Calculated properties

compound	symmetry	case	theory	remark	result
WC	P6̄m2, No. 187	Rh-on-W substitution	r2SCAN	-	QTAIM atomic charge q(Rh) 0.30 e; local magnetic moment on Rh 0 μB; relaxation volume ΔV_rel -0.8 Å^3; shortest Rh-C interatomic distance 2.23 Å; shortest Rh-W interatomic distance 2.83 Å
WN	Pm3̄m, No. 221	Rh interstitial defect	r2SCAN	-	QTAIM atomic charge q(Rh) 0.91 e; local magnetic moment on Rh 0 μB; relaxation volume ΔV_rel 10.3 Å^3; shortest Rh-N interatomic distance 2.07 Å
interstitial Rh in OH-containing a-SiO₂ at one OH group per six Si	-	charge q = +1, average of all cells	r2SCAN	the glass is a bond-switching model	Bader charge on the rhodium (Rh) atom at the migration transition state 0.76 e; total magnetisation at the diffusion saddle point 2 μB; nearest-neighbour distance of Rh at the migration saddle point 2.24 Å; network deformation energy of the glass in the activated state of the diffusion hop 0.57 eV
amorphous Si₂N₂O with one added Rh atom	-	total cell charge +2, mean over cells of the lowest-energy site	r2SCAN	a learned potential made the glass; the guest binds to a flaw of the glass in some cells	Bader effective charge of Rh, positive for electron loss 0.86 e; total magnetization 1 μB